Computed values

According to DFT (r2SCAN), WMo3Re4 [Pm, No. 6] has a calculated density of 16.47 g/cm³, a decomposition energy (negative if stable) of 42 meV atom⁻¹, a cohesive energy (E_coh) of 6.86 eV per atom and a density of states at the Fermi level of 0.85 per eV per atom.

According to DFT (r2SCAN), Cu3Ga3Al [P-3m1] has a calculated density of 6.71 g/cm³, a decomposition energy (negative if stable) of 28 meV atom⁻¹, a cohesive energy (E_coh) of 3.52 eV per atom and a density of states at the Fermi level of 0.27 per eV per atom.

At the r2SCAN+rVV10 level, In2SnSe3 [P-3m1, No. 164] shows a calculated density of 6.36 g/cm³, a decomposition energy (negative if stable) of 95 meV atom⁻¹, a cohesive energy (E_coh) of 3.31 eV per atom and a density of states at the Fermi level of 0.39 per eV per atom.

According to DFT (r2SCAN), LiAgGa2Se4 [I-4] has a calculated density of 4.91 g/cm³, a decomposition energy (negative if stable) of -1 meV atom⁻¹ and a cohesive energy (E_coh) of 3.33 eV per atom.

According to r2SCAN+rVV10, TlDyI3Br [Pc] has a calculated density of 5.58 g/cm³.

At the r2SCAN+rVV10 level, Ra4Ba4PtHf7O24 [P3m1, No. 156] shows a calculated density of 9.15 g/cm³, a decomposition energy (negative if stable) of 33 meV atom⁻¹ and a cohesive energy (E_coh) of 6.84 eV per atom.

At the DFT (r2SCAN) level, Ti2B2C [P63/mmc] shows a calculated density of 4.67 g/cm³, a decomposition energy (negative if stable) of 16 meV atom⁻¹, a cohesive energy (E_coh) of 6.92 eV per atom and a density of states at the Fermi level of 0.11 per eV per atom.

According to DFT (r2SCAN), W3Al [Fm-3m, No. 225] has a calculated density of 15.46 g/cm³, a decomposition energy (negative if stable) of 226 meV atom⁻¹, a cohesive energy (E_coh) of 6.73 eV per atom and a density of states at the Fermi level of 0.79 per eV per atom.

At the DFT (r2SCAN) level, tetragonal beta-Bi2O3 shows a calculated density of 8.91 g/cm³, a decomposition energy (negative if stable) of 8 meV atom⁻¹ and a cohesive energy (E_coh) of 3.89 eV per atom. Measurements on it find a density of 9.14 g/cm³ (β, tetragonal). Measurements on Bi2O3 (P21/c) find a cohesive energy of 3.61 eV per atom (heats of formation).

According to optB86b-vdW, CsCu4S3 [P4/mmm, No. 123] has a calculated density of 5.38 g/cm³, a decomposition energy (negative if stable) of 15 meV atom⁻¹ and a density of states at the Fermi level of 0.53 per eV per atom.

According to DFT (r2SCAN), MgZn4O5 [P3m1] has a calculated density of 5.13 g/cm³, a decomposition energy (negative if stable) of 22 meV atom⁻¹ and a cohesive energy (E_coh) of 4.04 eV per atom.

According to DFT (r2SCAN), Cs2Hg15Cd2 [R-3m, No. 166] has a calculated density of 10.29 g/cm³, a decomposition energy (negative if stable) of 39 meV atom⁻¹, a cohesive energy (E_coh) of 0.66 eV per atom and a density of states at the Fermi level of 0.39 per eV per atom.

At the DFT (r2SCAN) level, GaS [Pnnm, No. 58] shows a calculated density of 3.73 g/cm³, a decomposition energy (negative if stable) of 54 meV atom⁻¹ and a cohesive energy (E_coh) of 3.62 eV per atom. In experiments on GaS (P63/mmc), the density is 3.86 g/cm³ (298 K).

According to r2SCAN+rVV10, GaAl2Sb3 [I-4m2, No. 119] has a calculated density of 4.67 g/cm³, a decomposition energy (negative if stable) of 3 meV atom⁻¹ and a cohesive energy (E_coh) of 3.36 eV per atom.

According to DFT (r2SCAN), BaPt3Zn2 [P6/mmm, No. 191] has a calculated density of 12.56 g/cm³, a decomposition energy (negative if stable) of -71 meV atom⁻¹, a cohesive energy (E_coh) of 4.45 eV per atom and a density of states at the Fermi level of 0.31 per eV per atom.

According to r2SCAN+rVV10, Mg6Nb2Zn [P4/nmm, No. 129] has a calculated density of 3.57 g/cm³, a decomposition energy (negative if stable) of 59 meV atom⁻¹, a cohesive energy (E_coh) of 2.88 eV per atom and a density of states at the Fermi level of 0.56 per eV per atom.